Computed values

At the r²SCAN+rVV10 with HSE06 band edges level, N on Te's site in Hg2BeTe3 (Cmc21) (site 4a at 0 0.37 0.84, in the growth that favours it most) shows an energy of defect formation with the Fermi level at the gap centre of 3.14 eV.
At the r²SCAN+U level, a random alloy of GdTixGa1−xO3 (x = 0.25) (Pnma) shows an E_form of -3.15 eV atom⁻¹.
At the hybrid DFT (HSE06) level, the monoclinic C3Mg2(010) surface (C2/m) (C3Mg2-terminated, with C3Mg2 beneath, from the bulk band edges) shows an electron affinity (EA) of 2.19 eV.
According to r²SCAN with HSE06 band edges, V_{La} in rhombohedral GeLa2MgO6 (R-3) (Δμ at the growth limit of lowest defect ΔHf) has a ΔEf(q = +3) with the Fermi energy at the VBM of 4.22 eV, a ΔEf(q = +1) with the Fermi energy at the VBM of 4.75 eV, a ΔEf(q = 0) with the Fermi energy at the VBM of 5.71 eV, a ΔEf(q = -1) with the Fermi energy at the VBM of 6.89 eV, a ΔEf(q = -2) with the Fermi energy at the VBM of 7.24 eV and a ΔEf(q = -3) with the Fermi energy at the VBM of 8.75 eV.
At the hybrid DFT (HSE06) level, the (110) surface of Ba4HfTi3O12 (I4mm) (ending in half a plane of O over Ba2HfTiO2, from the bulk band edges) shows an ionization energy of 6.90 eV.
According to r²SCAN+rVV10, the monoclinic Ag2In2Se3Te(110) surface (C2) (Ag-terminated, with Se beneath, from the bulk band edges) has an ionization energy of 5.34 eV.
According to DFT (r2SCAN), a dilute Sn solute in orthorhombic CoPW (Pnma) (remark: it replaces P) has an enthalpy of solution at saturation of 3.07 eV and a volume change ΔV of 10.5 Å³ per solute atom.
According to r²SCAN with HSE06 band edges, F_{O} in quartz-type GeO2 (Δμ at the growth limit of lowest defect ΔHf) has a ΔEf(q = +1) with the Fermi energy at the VBM of -2.58 eV, a ΔEf(q = 0) with the Fermi energy at the VBM of 1.92 eV and a ΔEf(q = -1) with the Fermi energy at the VBM of 5.56 eV.
According to hybrid DFT (HSE06), C_{P} in monoclinic Al2P4Sr3 (C2/c) (on the 8f position with (x, y, z) = (0.16, 0.08, 0.58)) has a (0/-1) level relative to the valence band maximum of 0.50 eV and a (0/-1) level's depth below the conduction band minimum of 1.47 eV.
According to r²SCAN+U, the orthorhombic CaO4V2(001) surface (C2221) (CaO-terminated, with O beneath, from the bulk band edges) has an electron affinity (EA) of 1.31 eV.
According to hybrid DFT (HSE06), a random alloy of InxSb1−xP (x = 0.745) (F-43m) (remark: The cell didn't keep the structure that is given, since its atoms moved up to 1.5 Å from their sites, so its values are those of a distorted form) has a theoretical band-gap energy of 0.91 eV.
According to DFT (r2SCAN), a dilute Hf solute in hexagonal Cu3Sn (P63/mmc) (remark: it replaces Sn) has an enthalpy of solution at saturation of 0.93 eV and a volume change ΔV of -0.2 Å³ per solute atom.